Computed values

formula  symmetry  method  remark  result
Cu2MgGeTe4  I-42m, tetragonal  perturbation theory (r2SCAN)  -  clamped-ion permittivity ε_∞ used for AMSET transport calculations 12.4
Sc3FeC4  Immm, orthorhombic  r2SCAN+DMFT at 600 K with a fixed double counting  with mostly assumed scattering  κ_e(600 K) from paramagnetic DMFT 16.6 W/m-K
SrAgGe2  Pnma, orthorhombic  DFT (r2SCAN)  -  magnetic moment 0.00 μB/atom
ordered Zr0.75Ti0.25Zn  P4/mmm, tetragonal  DFT (r2SCAN)  the magnetic order is undecided  largest site-resolved magnetic moment 0.36 μ_B; magnetic polarization J 0.00 T; abs((N_↑ − N_↓)/(N_↑ + N_↓)) at E_F 0.00 %; energy change from FM to the most stable non-FM ordering -1 meV per magnetic atom